Calculated properties

DFT (PBEsol) run on a single Cu adatom on monolayer MoS2 under 3% of biaxial tension (remark: the same calculation in r2SCAN+rVV10 missed its lab check on barriers) finished: hopping barrier along the easiest diffusion direction = 0.380 eV
r²SCAN+rVV10 run on single Cu adatom on C-covered Ir(111) (θ_C = 0.25 ML) (remark: not checked against measurements; the added element's arrangement is assumed) finished: hopping barrier along the easiest diffusion direction = 0.820 eV
DFT (PBEsol) run on single adatom of Ru on Cu(100) with one quarter of its top-layer sites taken by Cr (remark: not checked against measurements; a lower route may have been missed; a lower site may have been missed; functionals disagree on its spin; the added element's arrangement is assumed) finished: hopping barrier along the easiest diffusion direction = 1.364 eV, barrier for replacement of a surface-layer atom by the adatom (exchange process) = 0.826 eV
r²SCAN+rVV10 run on a single Cu adatom on W(110) with Cu in a quarter of its top layer (remark: not checked against measurements; the added element's arrangement is assumed) finished: hopping barrier along the easiest diffusion direction = 0.472 eV, barrier for replacement of a surface-layer atom by the adatom (exchange process) = 0.835 eV
RPBE run on single adatom of W on Ta(110) with one quarter of its top-layer sites taken by In (remark: not checked against measurements; probably depends on the cell's size; the added element's arrangement is assumed) finished: hopping barrier along the easiest diffusion direction = 1.546 eV
r²SCAN+rVV10 run on adsorbed F monomer on clean W2N(001) in the tetragonal β-Mo2N-type phase (remark: this method missed its lab check on barriers; the slab's magnetism may be an artefact; the surface is metastable, as it has a lower form) finished: hopping barrier along the easiest diffusion direction = 0.627 eV
r²SCAN+rVV10 run on single Si adatom on bare CoSi2(111), ending in a Si-Co-Si trilayer (remark: this method missed its lab check on barriers) finished: hopping barrier along the easiest diffusion direction = 0.845 eV
r²SCAN+rVV10 run on single adatom of Ru on Mo(110) with one quarter of its top-layer sites taken by Ir (remark: not checked against measurements; the added element's arrangement is assumed) finished: hopping barrier along the easiest diffusion direction = 0.882 eV